Calculated properties

Within hybrid DFT (HSE06), hexagonal KBa5PoB3O9 [#186] is found to have a ΔE_f of -2.66 eV per atom.

triclinic Al4In4MgPbF30 [#2] was studied in r2SCAN+rVV10, where its ΔE_f equals -3.25 eV per atom.